{"formula": "1T-Te2Zr", "case": "ruthenium atom occupying a zirconium lattice site (Ru_Zr), 1 in 9", "xc": "DFT (r2SCAN)", "DOS near EF (about ±0.4 eV) [states/eV per atom]": 0.324}
{"formula": "CaZn4Si3", "sg": "P4/mmm", "case": "neutral Ca vacancy, 32-atom cell", "xc": "DFT (r2SCAN)", "DOS near EF (about ±0.4 eV) [states/eV per atom]": 0.208}
{"formula": "Au8Pd3", "sg": "C2/m", "case": "neutral gold vacancy (V_Au) (site 1 of 4), 33-atom cell", "xc": "r²SCAN+D3(BJ)-ATM", "DOS near EF (about ±0.4 eV) [states/eV per atom]": 0.303}
{"formula": "AuCs2O4Pd", "sg": "Amm2", "case": "neutral palladium self-interstitial (Pd_i), 32-atom cell", "xc": "HSE12s", "DOS near EF (about ±0.4 eV) [states/eV per atom]": 0.276}
{"formula": "Ag5Pt7", "sg": "C2/m", "xc": "DFT (PBEsol)", "DOS near EF (about ±0.4 eV) [states/eV per atom]": 0.639, "isotropic shear modulus μ (Hill approximation) [GPa]": 67.83, "polycrystalline Young's modulus (Hill) [GPa]": 183.9, "ν (Hill average)": 0.355, "longitudinal sound speed in the polycrystalline material [km s⁻¹]": 4.214, "transverse elastic wave velocity in the polycrystal [km s⁻¹]": 1.997}
{"formula": "Ge5Sn2", "sg": "P-1", "xc": "DFT (LDA)", "DOS near EF (about ±0.4 eV) [states/eV per atom]": 0.065}
{"formula": "AlCo2Ge", "sg": "Fm-3m", "case": "gallium atom occupying an aluminum lattice site (Ga_Al), 1 in 8", "xc": "hybrid DFT (HSE06)", "DOS near EF (about ±0.4 eV) [states/eV per atom]": 0.228, "spin polarization near EF [%]": 4.49, "M_tot per cell [Bohr magnetons]": 13.22, "max. atomic spin moment ms [Bohr magnetons]": 1.027}
{"formula": "Ti4GaGe7", "sg": "C2", "case": "neutral Ti vacancy (next to 10 Ge), 48-atom cell", "xc": "hybrid DFT (HSE06)", "DOS near EF (about ±0.4 eV) [states/eV per atom]": 0.268}
{"formula": "CuS2", "sg": "R-3m", "xc": "MS-PBEl", "DOS near EF (about ±0.4 eV) [states/eV per atom]": 0.401}
{"formula": "Mo2PtRh", "sg": "Pmm2", "case": "neutral molybdenum vacancy (V_Mo) (site 2 of 2), 32-atom cell", "xc": "DFT (PBEsol)", "DOS near EF (about ±0.4 eV) [states/eV per atom]": 0.736}
{"formula": "BMg2Ni3", "sg": "R-3m", "xc": "hybrid DFT (HSE06)", "DOS near EF (about ±0.4 eV) [states/eV per atom]": 0.306}
{"formula": "Ge2Ti2W", "sg": "P4/mbm", "case": "hafnium atom occupying a titanium lattice site (Hf_Ti), 1 in 12", "xc": "r²SCAN+rVV10", "DOS near EF (about ±0.4 eV) [states/eV per atom]": 0.404}